Calculated properties

PBEsol gives tetragonal NbO8VY2 (space group #119) a volume of 14 Å³/atom.